## Cd2 K2 S1 Se1 Te1 (space group Cm, no. 8)
LDA results
remark: doubtful: it includes the strain energy of another functional's geometry
ΔH_f: -0.82 eV per atom

## MgCd2Hg2O5 (space group C2/m)
GGA-PBEsol results
V/N: 13.0 A^3/atom

## Al3 Cd2 In1 O8 (space group Cm, no. 8)
HSE06 results
calculated largest energy gap near the Fermi level: 2.814 eV
calculated energy gap between occupied and unoccupied states: 2.814 eV

## Bi1 Cu1 Zn1 (space group F-43m, no. 216)
GGA-PBEsol results
V/N: 19.7 A^3/atom

## Bi1 Br1 Po1 (space group P3m1, no. 156), two-dimensional structure, 1 ML
rVV10 results
calculated VBM–CBM gap: 1.28 eV

## Cu3 F1 S3 Te1 (space group R3m, no. 160)
HSE06 results
calculated largest energy gap near the Fermi level: 1.650 eV
calculated energy gap between occupied and unoccupied states: 1.650 eV

## Ca1 Ga2 Pt1 (space group Cmcm, no. 63), (010) surface plane, film thickness 10.1 Å
r²SCAN results
mean nearest-neighbor separation: 2.674 angstrom
film thickness measured between the outermost atomic centers: 8.589 angstrom
shortest interatomic contact: 2.564 angstrom

## Ag1 F4 Li3 Pb4 Te4 (space group I-42m, no. 121)
vdW-DF-cx results
remark: doubtful: it includes the strain energy of another functional's geometry
ΔH_f: -1.33 eV per atom

## K2NiF4-type distrontium ruthenate, nitrogen substitutional on oxygen (next to 1 Ru), 1-in-20 replacement
GGA-PBEsol results
substitutional energy: 4.02 eV

## Au (space group C2/m), Cu substituting for Au (site 2 of 2), 1 in 27
MACE-MPA-0 (machine-learned potential) results
substitutional energy: 0.00 eV

## BaSr2Cu (space group R-3m), (11-20) surface, 4.3 Å film
MS1 results
work function: 2.43 eV

## Ga1 Pd1 Rh1 Zn1 (space group F-43m, no. 216), (110) surface plane, film thickness 12.7 Å
vdW-DF3-opt1 results
remark: doubtful: it includes the strain energy of another functional's geometry
surface formation energy: 1.46 J/m²

## Al1 Ga6 N7 (space group I-4m2, no. 119)
SevenNet-l3i5+D3(BJ) (machine-learned potential) results
bulk elastic modulus: 181 GPa

## Cd5 Se1 Te4 (space group I-4m2, no. 119), (100) surface plane, film thickness 9.1 Å
r²SCAN results
mean nearest-neighbor separation: 2.742 angstrom
film thickness measured between the outermost atomic centers: 7.558 angstrom
shortest interatomic contact: 2.611 angstrom

## Mo4 Nb3 (space group R3m, no. 160), neutral molybdenum vacancy (next to 7 Mo and 7 Nb), Mo-rich environment, 28 atoms per supercell
HSE06 results
remark: doubtful: it includes the strain energy of another functional's geometry
energy of formation: 5.22 eV

## Cs2NaYCl6 (space group Fm-3m)
HSE06 results
calculated largest energy gap near the Fermi level: 6.553 eV
calculated energy gap between occupied and unoccupied states: 6.553 eV

## Hf3 Te2 (space group I4/mmm, no. 139), tin substitutional on hafnium (10-fold site), 1-in-15 replacement
r²SCAN results
N(E) within ~0.4 eV of E_F: 0.472 states/eV per atom

## Co2 Ni1 Pd1 (space group P-6m2, no. 187)
GGA-PBEsol results
single-crystal elastic constant C12: 167.9 GPa
single-crystal elastic constant C13: 129.6 GPa
single-crystal elastic constant C33: 398.5 GPa
single-crystal elastic constant C44: 85.53 GPa
maximum spin magnetic moment on a single atom: 1.826 μB
Hill-averaged Poisson ratio: 0.302

## B1 Ni6 Y2 (space group Fm-3m, no. 225), (111) surface plane, film thickness 13.4 Å
WC results
remark: doubtful: it includes the strain energy of another functional's geometry
surface formation energy: 1.46 J/m²

## Zr3S4Te2 (space group P3m1), neutral S vacancy (site 2 of 4), 36-atom cell, from the pure elements
r²SCAN results
remark: doubtful: it includes the strain energy of another functional's geometry
energy of formation: 4.13 eV

## Ba2 Se1 Te1 (space group R-3m, no. 166), (11-20) surface plane, film thickness 4.8 Å
r2SCAN+SOC results
remark: doubtful: it includes the strain energy of another functional's geometry
surface formation energy: 0.49 J/m²

## Cu1 Ir8 (space group I4/mmm, no. 139), (110) surface plane, film thickness 22.9 Å
HSEsol results
work function: 5.84 eV

## Pb5SSe4 (space group I4/m)
rSCAN results
remark: doubtful: it includes the strain energy of another functional's geometry
ΔH_f: -0.67 eV per atom

## Ni3 Sc2 Zn1 (space group P6_3/mmc, no. 194)
MGGAC results
N(E) within ~0.4 eV of E_F: 0.603 states/eV per atom

## langasite-type Sr3Fe3Si2NbO14, germanium substitutional on silicon, 1-in-6 replacement
HSE06 results
remark: not the ground state
calculated largest energy gap near the Fermi level: 3.741 eV
calculated energy gap between occupied and unoccupied states: 3.741 eV
net magnetic moment of the simulation cell (spin only): 45 μB
maximum spin magnetic moment on a single atom: 4.017 μB

## VGa3 (space group I4/mmm), (100) surface, 5.5 Å film
HSE06 results
calculated VBM–CBM gap: 0.00 eV

## Mn2Fe10Pt2CoNi (space group Imm2)
BEEF-vdW results
remark: doubtful: it includes the strain energy of another functional's geometry
MnFe5PtCo–MnFe5PtNi mixing energy (Amm2 endmembers as reference): 1.644 meV/atom

## Ir1 Si3 Tb1 (space group I4mm, no. 107), nickel substitutional on iridium, 1-in-5 replacement
GGA-PBEsol results
substitutional energy: 0.74 eV

## N4 Ta3 V1 (space group P-6m2, no. 187), (11-20) surface plane, film thickness 7.2 Å
r²SCAN results
remark: doubtful
maximum spin magnetic moment on a single atom: 1.218 μB

## Ge2 Mo1 Si2 V1 (space group Aem2, no. 39)
r²SCAN results
transverse sound velocity v_t of the polycrystalline aggregate: 4.603 km/s
Debye temperature (elastic): 628.2 K

## W2FeB2 (space group P4/mbm), Se substituting for B, 1 in 12
GGA-PBEsol results
N(E) within ~0.4 eV of E_F: 0.595 states/eV per atom
spin polarization near the Fermi level: -26.33 %
net magnetic moment of the simulation cell (spin only): 7.216 μB
maximum spin magnetic moment on a single atom: 1.444 μB

## W3Si4 (space group I4/mmm)
r2SCAN+SOC results
V/N: 13.7 A^3/atom